DFT results

crystal; system; method; remark; absolute value of the vacuum-level discontinuity across the film [eV]
unsupported (011) nanosheet comprising 8 cationic layers of m-Hf₀.₅Zr₀.₅O₂ (P21/c); alternating Hf/Zr layers, coverage of 1 HF per 38 Å² surface cell on each side; LDA on r2SCAN+rVV10 geometries; "not checked against measurements; sensitive to the arrangement of H"; 0.07